CaAu5Zn (space group I-4m2) (on the lattice of SrAu5Zn) was studied in GGA-PBEsol, where its mean distance to the nearest neighbour equals 2.790 Å and its mean distance from the Ca site to its 12 nearest neighbours equals 3.216 Å. CsGaAsH (space group P3m1) (on the lattice of CsGaPH) was studied in r²SCAN, where its mean distance to the nearest neighbour equals 2.101 Å and its mean distance from the As site to its 3 nearest neighbours equals 2.447 Å. CsRbHOCl (space group P1) (+1.5% (001) biaxial strain, out-of-plane dimension fixed) was studied in r²SCAN, where its mean distance to the nearest neighbour equals 2.130 Å, its shortest distance from Cl to its first shell of neighbours equals 2.952 Å and its longest distance from Cl to its first shell of neighbours equals 2.952 Å. Within GGA-PBEsol, MgCu2GeTe4 (space group I-42m) (lattice fixed to that of MgCu2SiTe4) is found to have a mean distance to the nearest neighbour of 2.569 Å and a mean distance from the Ge site to its 4 nearest neighbours of 2.616 Å.